First-principles data

When a (110) slab of double perovskite Cs2NaErCl6 is calculated with r2SCAN+rVV10, the adsorption energy of CO by the try's functional is -0.25 eV. We ran r2SCAN+rVV10 on a (110) slab of orthorhombic HoScBr2Cl4 (space group F222) and found that its adsorption energy of CO by the try's functional is -0.71 eV.